Calculated properties

Within r²SCAN+rVV10, an ultrathin sheet of TaMoSe3Te is found to have an IP of 5.40 eV. Within PET-OMat-S (machine-learned potential), monoclinic SrZn2Sn2(100) in P21/m (9.4 Å thick film) is found to have a surface formation energy of 0.48 J/m^2. A neutral Pd-on-Ru antisite in RuPt4Pd in P4/mmm (54-atom cell) was studied in HSE12, where its density of electronic states g(E) within roughly 0.4 eV on either side of the Fermi level equals 0.826 states/eV per atom. Within HISS, the (010) surface of AgTeSe4 in P2/c (7.9 Å film) (remark: doubtful: it includes the strain energy of another functional's geometry) is found to have a surface formation energy of 0.42 J/m^2. Within r2SCAN meta-GGA, monoclinic BaNiSiGe in Pm is found to have a density of electronic states g(E) within roughly 0.4 eV on either side of the Fermi level of 0.561 states/eV per atom. Within DFT (PBEsol), NpP in Pm-3m is found to have a B_0 of 116 GPa. Cd substituting for Mg in Mg2C3 in C2/m (1 in 24) was studied in r2SCAN meta-GGA, where its substitution energy E_sub equals 2.20 eV. Within DFT (PBEsol), Al incorporated on the Ti sublattice in cubic TiSiO4 in F-43m (site fraction 1/4) is found to have a total spin magnetic moment of the cell of 0.999 μB and a maximum atom-resolved spin moment of 0.109 μB. Within r2SCAN meta-GGA, the (001) surface of Au3Cu2 in C2/m (8.9 Å film) is found to have a surface formation energy of 1.15 J/m^2. Experimentally, Cu0.4Au0.6 (alloy) has a mean surface energy of 0.91 J/m² (1123 K). Within optPBE-vdW, rhombohedral Y5Sc3As8 in R-3m is found to have a formation energy per atom of -1.52 eV per atom. Hf2IrRhAs2 in P-4m2 was studied in DFT-LDA, where its enthalpy of mixing ΔH_mix from the F-43m end members HfRhAs and HfIrAs equals 0.398 meV atom⁻¹. Ga incorporated on the Si sublattice in a sheet of SiTe (site fraction 1/18) was studied in r2SCAN meta-GGA (remark: doubtful), where its substitution energy E_sub equals -0.60 eV. The neutral Se vacancy in tetragonal Y5SiSe4 in I4/m (30-atom simulation cell) was studied in r2SCAN meta-GGA, where its mean radial displacement of the defect's first coordination shell (positive outward) equals -0.025 Å and its maximum host-atom displacement equals 0.056 Å. Within r2SCAN meta-GGA, trigonal MgZn2F6 in P-31m is found to have an atomic volume of 11.1 Å³/atom. An ultrathin sheet of orthorhombic SnGeTe2 in Pmc21 (3L) was studied in r²SCAN+rVV10 (remark: doubtful), where its electron affinity equals 3.45 eV. The (101) surface of Cu2ZrF8 in I422 (9.4 Å film) was studied in HSE06 hybrid DFT, where its magnetic moment per atom equals 0.18 Bohr magnetons per atom. Within DFT-LDA, tetragonal LaRuGe in P4/nmm is found to have a density of electronic states g(E) within roughly 0.2 eV on either side of the Fermi level of 0.783 states/eV per atom. An ultrathin sheet of trigonal YHBrI in P-3m1 (3L) was studied in HISS+SOC, where its calculated E_g equals 4.27 eV. Within v2-sregTM, Bi incorporated on the Si sublattice (site 4 of 4) in tetragonal Si7C5Ge2 in I-4m2 (x_Bi = 7.14%) is found to have a density of electronic states g(E) within roughly 0.4 eV on either side of the Fermi level of 0.200 states/eV per atom. A neutral Ge-on-Rh antisite (site 3 of 3) in Sr2Rh5Ge4 in Fmmm (33-atom cell, from the pure elements) was studied in DFT (PBEsol), where its ΔE_f equals 2.09 eV. Within PET-OMat-S (machine-learned potential), orthorhombic Ba2ZnBiSb in Cmc21 is found to have a modulus of rigidity (Hill average) of 14.61 GPa, an E_Hill of 37.46 GPa, a maximum zone-centre vibrational frequency of the computational cell of 132.9 cm^-1, an enthalpy of mixing ΔH_mix from the Cmc21 end members Ba2ZnBi2 and Ba2ZnSb2 of -1.439 meV atom⁻¹, a Hill-averaged Poisson ratio of 0.282 and an isotropic aggregate V_P of 2.881 km/s. Within PET-OMAD-S (machine-learned potential), Ta incorporated on the Ti sublattice in monoclinic HfTiGe4 in C2/m (site fraction 1/6) is found to have a substitution energy E_sub of 0.37 eV. Within HSE12s, monoclinic ScHf5C6 in C2/m is found to have a density of electronic states g(E) within roughly 0.4 eV on either side of the Fermi level of 0.201 states/eV per atom. Within r2SCAN meta-GGA, Zn3PbS4 in Pm-3m is found to have a formation energy per atom of -0.48 eV per atom. Within r²SCAN+rVV10, a neutral Ni-on-Ti antisite defect (9-fold site) in monoclinic HfTi2Ni2Si3 in Pm (vs. pure elements, 32 atoms/cell) is found to have a ΔE_f of 0.92 eV. trigonal Hf2Zr2TaS10 in P-3m1 was studied in rVV10, where its density of electronic states g(E) within roughly 0.4 eV on either side of the Fermi level equals 0.233 states/eV per atom. ZrFeNiSi2 in I-4m2 was studied in DFT (PBEsol) (remark: without LO-TO splitting), where its ω_max(Γ) equals 509 cm^-1. Within HSE06 hybrid DFT, the (010) surface of HfPt3Pd4 in Immm (4.0 Å film) is found to have a calculated E_g of 0.00 eV. Within HISS, tetragonal ScRu2P2(100) in I4/mmm (4.0 Å thick film) is found to have an electron work function of 4.87 eV. Within rev-vdW-DF2, the (100) surface of TaIr2Cu in I4/mmm (7.9 Å film) is found to have an electron work function of 5.08 eV. Ba substituting for La in La3Pd4 in R-3 (1 in 12) was studied in HSE06 hybrid DFT (remark: doubtful: it includes the strain energy of another functional's geometry), where its substitution energy E_sub equals 0.94 eV. A neutral Mg-on-In antisite defect in tetragonal Mg3ZnIn2 in P4/mmm (vs. pure elements, 24 atoms/cell) was studied in DFT (PBEsol), where its ΔE_f equals 0.08 eV.